Simulation summary

Cs₂Rb₂OBr₂ (space group I4/mmm, #139) / MACE-MPA-0 (machine-learned potential) / atomic volume 40.9 Å³ per atom